With PBEsol (partly with r²SCAN force constants) + T-matrix and Boltzmann transport, we obtain for Na on Zn's site in ZnInGaO4 (space group R3m) (ordered model, charge -1, no free-carrier scattering, averaged over directions) (remark: the same calculation in r2SCAN missed its lab check on dopants that give free carriers; the defect's scattering is probably a little low; the change in the bonds probably reaches beyond the atoms calculated; the real, disordered material conducts heat much less well) a critical defect density n_c for a 10% loss of lattice thermal conductivity (LTC) at 300 K of 1.4e+20 per cm³.